Calculated properties

| Formula | Space group | Case | Functional | Remark | Result |
|---|---|---|---|---|---|
| single H atom inserted into amorphous Ru$_{80}$P$_{20}$ | - | single supercell, most stable site, Ru neighbour distances 1.87, 1.89, 1.97, 2.04, 2.05 Å | r2SCAN meta-GGA | a learned potential made the glass | atoms-in-molecules (AIM) net charge on the H atom -0.19 e; estimated partial volume per H atom 1.9 Å³; largest displacement magnitude among host atoms (on Ru) 0.08 Å |
| GaN | P63mc | cleavage through a sheet of interstitial H in the (10-10) plane, wurtzite structure, 6.04 H per nm² or 1 per primitive cell of the plane, neutral cell, cut between atomic planes 1.84 Å apart, with Ga and N outermost on both sides, with H on the relaxed surface after cleaving | r2SCAN meta-GGA | - | QTAIM atomic charge q(H) 0.40 e; d$_{min}$(H-N) 1.022 Å; vertical position of H with respect to the outermost host atom (positive outward) 0.79 Å; local magnetic moment on H 0.00 μB |
| NbB$_{2}$ (niobium diboride) | P6/mmm | H$_{\mathrm{i}}$ defect, ground-state configuration, H adjacent to 1 B | r2SCAN meta-GGA | the real crystal is probably full of vacancies, unlike this ideal one | QTAIM atomic charge q(H) -0.49 e; H Bader volume 3.0 Å³ |
| single H atom inserted into amorphous TaC | - | strongest binding site in one cell, Ta neighbor distances 1.93/2.00/2.05 Å | r2SCAN meta-GGA | a learned potential made the glass | atoms-in-molecules (AIM) net charge on the H atom -0.62 e; estimated partial volume per H atom 3.1 Å³; largest displacement magnitude among host atoms (on Ta) 0.25 Å |
| an O vacancy holding one H in amorphous In-Zn oxide (In:Zn = 1:1) | - | charge 0, with H bonded to In at 1.83 Å, In at 2.13 Å, and 2.83 Å from the nearest O | r2SCAN meta-GGA | a learned potential made the glass | net charge on H by Bader partitioning -0.43 e |
| O vacancy filled by one H in amorphous In-Ga-Mg oxide, In:Ga:Mg atomic ratio 1:1:1 | - | charge state 0, H–In bonds 1.88 and 1.93 Å, H–Mg bond 2.13 Å, shortest H–O distance 2.67 Å | r2SCAN meta-GGA | a learned potential made the glass | net charge on H by Bader partitioning -0.48 e |
| single H substituting for one O in amorphous In–Al oxide of composition In:Al = 2:1 | - | defect charge 0, H bridging two In at 1.76 and 1.98 Å, H to nearest O 2.54 Å | r2SCAN meta-GGA | a learned potential made the glass | net charge on H by Bader partitioning -0.37 e |
| single H atom inserted into amorphous W$_{64}$B$_{20}$N$_{16}$ | - | in one simulation cell, at the highest saddle point of the most favorable long-range diffusion path, 1.74, 1.79 and 1.86 Å from neighboring W atoms | r2SCAN meta-GGA | a learned potential made the glass | atoms-in-molecules (AIM) net charge on the H atom -0.50 e; estimated partial volume per H atom 4.6 Å³; largest displacement magnitude among host atoms (on W) 0.38 Å |